First-principles data

Compound, Space group, Case, Theory, Result
CaRh2O4, "Pnma, No. 62", -, r2SCAN+rVV10, bulk modulus 210 GPa
Ta4SiC2, "Cmcm, No. 63", (130) facet, RPBE, adsorption energy of H by RPBE -0.82 eV
Sc4SbTe3, "R-3m, No. 166", -, r2SCAN+rVV10, shear modulus 37 GPa; Young's modulus 94 GPa
Li2Pb2S3, "P-3m1, No. 164", -, HSE06, calculated least direct gap 1.91 eV
ordered Mg0.2Hg0.8Se, "I-4m2, No. 119", -, r2SCAN+rVV10, shear modulus 13 GPa; Young's modulus 36 GPa
Y3SiN2, "P63/mmc, No. 194", (20-21) facet, PBEsol, surface energy 1.2 J/m²
Na2Ti2Sb2O, "I4/mmm, No. 139", -, r2SCAN, density 4.65 g/cm³; energy above competing phases -47 meV/atom; cohesive energy 4.03 eV/atom; states at Fermi level 0.14 per eV per atom
D019 WCo3, -, -, r2SCAN, magnetic moment 0.0 μB per atom
Sb2TeO6, "C2/c, No. 15", -, HSE06, calculated least direct gap 2.96 eV; calculated band gap with spin-orbit coupling 2.96 eV; density 5.00 g/cm³; energy above competing phases 263 meV/atom
LiLa3Te4, I4/mmm, -, r2SCAN+rVV10, volume 33 Å³ per atom
In2TiO5, Pnma, "ion: O, by: vacancy, directions: 1", "r2SCAN (on a learned potential's structures, which DFT didn't relax again where its forces were small, with any size correction from that potential's own relaxations)", migration barrier for O by vacancies along the easiest path 0.76 eV
Tb5NiPb3, "P63/mcm, No. 193", -, r2SCAN, density 10.04 g/cm³; energy above competing phases 18 meV/atom; states at Fermi level 0.78 per eV per atom
Ba2Cu2HfSe5, "C2/m, No. 12", -, HSE06, calculated least direct gap 1.01 eV; calculated band gap with spin-orbit coupling 0.68 eV
Mn4Fe2Ga3, "I4/mmm, No. 139", (110) facet, r2SCAN, surface energy 1.4 J/m²
KCu3Sb2, C2/m, (101) surface, r2SCAN, work function 3.8 eV
CdAl4As4Se, "R3m, No. 160", (11-26) facet, r2SCAN+rVV10, surface energy 1.0 J/m²